Computed values

We ran r²SCAN+rVV10 on monoclinic In₂NbCl₆ (indium niobium chloride) [P2₁/c] and found that its valence-band separation E_v1 − E_v2 within the VBM spin channel is 0.00 eV.
When monoclinic Cs₂Y₂USe₆ (cesium yttrium uranium selenide) [C2/m] is calculated with r²SCAN+rVV10, the valence-band separation E_v1 − E_v2 within the VBM spin channel is 0.02 eV.
We ran DFT (r2SCAN) on orthorhombic K₅TcO₄F₂ [Amm2] and found that its valence-band separation E_v1 − E_v2 within the VBM spin channel is 0.11 eV.
When KCr5S8 [C2/m] is calculated with DFT (r2SCAN), the valence-band separation E_v1 − E_v2 within the VBM spin channel is 0.27 eV.